| Formula | Symmetry | Theory | Remark | Energy relative to the R-3m ordering [meV atom⁻¹] |
|---|---|---|---|---|
| Ni2TeSe3 | No. 12 | rev-vdW-DF2 | doubtful: the cells may differ in a second way, such as a distortion that only some of them made, so their differences needn't come from the stated change | -45.30 |
| zirconium titanium sulfide (ZrTi3S8) | No. 10 | HSE03 | doubtful: it includes the strain energy of another functional's geometry | 2.804 |
| La2PAs | Imma | PBEsol | - | 2.794 |